We ran transition-state theory on optB88-vdW//r²SCAN+rVV10 on the reaction C4H12NOSi* + H* → C4H13NOSi at a full inhibitor layer of bis(dimethylamino)dimethylsilane (bound by SiMe2(NMe2)2 + H* → SiC4H12N* + C2H7N; 3.1 per nm²) on amorphous Ta₂O₅ surface with an OH density of 4.7 nm⁻² (in-plane cell area 1.27 nm²) (remark: r2SCAN+rVV10 missed its lab check on layers' densities and losses; one patch of a glass that a learned potential made; the slab has a lower form) and found that its Arrhenius E_a of the forward reaction at 250 °C is 0.49 eV, its log10[k₊ (s⁻¹)] for the forward reaction at 250 °C is 8.4, its log10 of the reverse rate constant in s⁻¹ at 250 °C is 12.7, its −k_B d ln k_des/d(1/T) of the gaseous product at 250 °C is 1.62 eV and its log10 of the rate coefficient for desorption of the gaseous product in s⁻¹ at 250 °C is 4.2.
We ran transition-state theory on ωB97M-V//r²SCAN+rVV10 on the reaction C2H6ClOSi* + H* → C2H7ClOSi at a full inhibitor layer of dichlorodimethylsilane (bound by SiMe2Cl2 + H* → SiC2H6Cl* + HCl; 3.6 per nm²) on amorphous Al2O3 with 7.2 OH per nm² (1.11 nm² cell) (remark: r2SCAN+rVV10 missed its lab check on layers' densities and losses; one patch of a glass that a learned potential made; the slab has a lower form) and found that its Arrhenius E_a of the forward reaction at 250 °C is 0.66 eV, its log10[k₊ (s⁻¹)] for the forward reaction at 250 °C is 6.5, its log10 of the reverse rate constant in s⁻¹ at 250 °C is 11.9, its −k_B d ln k_des/d(1/T) of the gaseous product at 250 °C is 0.79 eV and its log10 of the rate coefficient for desorption of the gaseous product in s⁻¹ at 250 °C is 11.1.